With r2SCAN, from the optical spectrum, we obtain for HoMn2PN in Cmcm a Drude plasma frequency of 2.30 eV.